Compound  Symmetry  Case  Method  Remark  Result
SnZn₃  Pm3̄m, #221  lattice fixed to that of SnNi₃  OFR2  -  computed bandgap energy 0.0 eV
Cd₂Pb₂Se₅Zn  Cm, #8  -  MACE-MPA-0 (machine-learned potential)  -  min. optical phonon freq. at Γ (imag. as negative) 20.81 cm⁻¹
CuAu2Sb  Pmmm  -  DFT-LDA  doubtful  near-Fermi-level density of states (DOS, window half-width ≈ 0.2 eV) 0.382 states/eV per atom; mean magnitude of the group velocity on the Fermi surface 9.391 10⁵ m/s
AlGdPd  Pnma, #62  -  PBEsol+U  -  near-Fermi-level density of states (DOS, window half-width ≈ 0.4 eV) 0.528 states/eV per atom; spin polarization near EF 19.91 %; maximum site-projected spin moment 6.957 Bohr magnetons
MoCo3Si4  R3  -1.5% biaxial strain in the (10-10) plane  r2SCAN meta-GGA  -  near-Fermi-level density of states (DOS, window half-width ≈ 0.2 eV) 0.700 states/eV per atom; E_strain 6.767 meV atom⁻¹; average of the two in-plane principal stresses (tension taken as positive) -6.092 GPa
BaCeCo2O6  P4/mmm  -  SevenNet-l3i5 (machine-learned potential)  -  c44 46.46 GPa; ν_VRH 0.192; longitudinal sound velocity vl (polycrystalline) 4.253 km s⁻¹; polycrystalline transverse sound velocity 2.626 km s⁻¹; Debye temperature (elastic) 379.1 K
NiAs-type BeTe  -  pressure: 5 GPa  GFN1-xTB (tight binding)  -  volume per atom 17 Å³ per atom
Ba₂I₆Sr  P6̄2m, #189  -1.6% [112̄0] uniaxial strain  DD-RSH-CAM  -  computed bandgap energy 4.5 eV